DFT results

Ga substituting for Si (site 1 of 4) in TiSi4TaC6 (P3m1) (1 in 16) was studied in r²SCAN+SOC (remark: doubtful: it includes the strain energy of another functional's geometry), where its energy of substitution equals 1.16 eV. monoclinic Ac4SiGeI4 (P2/m) was studied in rev-vdW-DF2, where its average distance d$_{avg}$ from Ge to the 6 nearest atoms equals 3.183 Å and its average distance d$_{avg}$ from Si to the 6 nearest atoms equals 3.177 Å. intermetallic Mg$_3$Y$_3$PtPd$_2$(10$\bar{1}$0) surface (No. 189) (12.6 Å thick) was studied in r²SCAN+SOC, where its E$_{vac}$ − E$_F$ equals 3.11 eV. Within HSE06, CuSn2As3 (Cc) (remark: doubtful: it includes the strain energy of another functional's geometry) is found to have a ΔH$_f$ of -0.11 eV atom⁻¹. Within MACE-MPA-0 (machine-learned potential), a cadmium-for-indium substitution (2-fold site) in intermetallic In$_2$SnBi$_2$ (No. 12) (substituted fraction x = 1/12) (remark: doubtful) is found to have an energy of substitution of 0.08 eV. Within HSE06, an indium-for-magnesium substitution in magnesium rhodium germanide (Mg$_3$Rh$_3$Ge) (No. 166) (substituted fraction x = 1/12) (remark: doubtful: it includes the strain energy of another functional's geometry) is found to have an energy of substitution of 0.31 eV. Within HSE06, a neutral vacant bismuth site in intermetallic Zr$_{10}$Ga$_3$Bi$_3$ (No. 189) (32-atom simulation cell, with respect to the elemental phases) (remark: doubtful: it includes the strain energy of another functional's geometry) is found to have an energy of formation of 3.78 eV. Within LDA, Rb2TlBr3 (Immm) (remark: doubtful: it includes the strain energy of another functional's geometry) is found to have a ΔH$_f$ of -1.61 eV atom⁻¹. Within PBE0, a neutral Sc vacancy in ScCr2AlO6 (R3) (40-atom cell) (remark: doubtful) is found to have a calculated max. energy gap near E$_F$ of 2.022 eV. A neutral hafnium-on-aluminum antisite defect (site 2 of 2) in Al$_3$Au$_2$RhZrHf$_2$ (No. 38) (36-atom simulation cell, with respect to the elemental phases) was studied in PET-OMat-S (machine-learned potential), where its energy of formation equals 1.28 eV. A neutral Sb-on-Ge antisite in V6GeSb (Pm-3) (32-atom cell, from the pure elements) was studied in r2SCAN, where its energy of formation equals 0.25 eV. AuAg3In2 (P3m1) was studied in HSE06, where its density of states within about 0.4 eV of the Fermi energy equals 0.278 states/eV per atom. Within PBEsol, a freestanding sheet of ZnPS$_3$ is found to have a cell parameter a of 5.916 Å, a lattice parameter b of 6.043 Å and a height difference Δz between the highest and lowest atoms of 4.096 Å. intermetallic Hf$_2$WPb (No. 123) was studied in PBEsol, where its atomic volume equals 20.0 Å³/atom. rhombohedral RbK2TiCl6 (R-3, No. 148) was studied in PBEsol, where its magnetic moment per atom equals 0.10 μB per atom. Within PET-OMAD-S (machine-learned potential), Ti substituting for Y in YNi3Zn2 (Cmmm) (1 in 6) is found to have an energy of substitution of 1.39 eV. The (010) surface of Ga2SSeTe (Cm) (9.7 Å film) was studied in r2SCAN, where its ionization energy equals 5.71 eV. A film, in (010) orientation, of intermetallic CaPtGa$_2$ (~10 Å thick, outermost Ca replaced by Sr) was studied in PBEsol+SOC, where its density of states within about 0.2 eV of the Fermi energy equals 0.499 states/eV per atom. A (100)-oriented surface of rubidium silver gold hydride (Rb$_2$AgAuH$_6$) (No. 139) (8.7 Å thick) was studied in PBEsol, where its ionization energy equals 4.52 eV. intermetallic Sc$_4$Co$_3$Ga (No. 123) was studied in PBEsol, where its cell parameter a equals 3.115 Å, its lattice constant c equals 12.76 Å, its density equals 5.720 g/cm^3, its mean NN distance equals 2.686 Å and its average distance d$_{avg}$ from Ga to the 14 nearest atoms equals 2.993 Å. L10 CoPt (P4/mmm) was studied in PBEsol+DMFT, where its highest long-lived on-site d-electron moment in the paramagnetic (PM) phase equals 1.409 μB and its max. instantaneous d moment equals 1.848 μB. Within r2SCAN, intermetallic SrIn (No. 12) is found to have an atomic volume of 36.6 Å³/atom. A freestanding sheet of LaHBr$_2$ (No. 194) (1-layer) was studied in HSE06+D3, where its ionization energy equals 7.87 eV. Rh substituting for Nb in Nb3Se4 (P63/m) (1 in 12) was studied in HSEsol, where its density of states within about 0.4 eV of the Fermi energy equals 0.245 states/eV per atom. intermetallic Ta$_5$W$_6$Mo(001) surface (No. 71) (6.8 Å thick) was studied in PBEsol, where its E$_{surf}$ equals 3.33 J m-2. Within r²SCAN+SOC, the (110) surface of Ta5WRu4 (P4/mmm) (9.0 Å film) is found to have a density of states within about 0.2 eV of the Fermi energy of 0.609 states/eV per atom. VTaCSe2 (P3m1) was studied in r²SCAN+rVV10, where its density of states within about 0.2 eV of the Fermi energy equals 0.220 states/eV per atom. A neutral zinc-on-lanthanum antisite defect (next to 4 Si and 3 Zn) in lanthanum zinc silicide (La$_2$ZnSi) (No. 11) (32-atom simulation cell, with respect to the elemental phases) was studied in HSE06 (remark: doubtful: it includes the strain energy of another functional's geometry), where its energy of formation equals 2.04 eV. A neutral molybdenum-on-copper antisite defect in intermetallic MoNiCu (No. 187) (36-atom host supercell) was studied in LDA, where its density of states within about 0.4 eV of the Fermi energy equals 0.584 states/eV per atom. Within GAM, intermetallic Rh$_3$Co$_7$ (No. 38) is found to have a magnetic moment per atom of 1.52 μB per atom. Within r2SCAN, Al$_5$NP$_3$As(100) surface (No. 44) (7.5 Å thick) is found to have an ionization energy of 5.39 eV. Within B3PW91, an arsenic-for-oxygen substitution in 3R-copper indium oxide (substituted fraction x = 1/14) is found to have a calculated max. energy gap near E$_F$ of 1.040 eV, a calculated energy gap between occupied and unoccupied states of 0.000 eV, a net spin magnetization integrated over the cell of 1 μB and a highest spin magnetic moment among all atomic sites of 0.230 μB.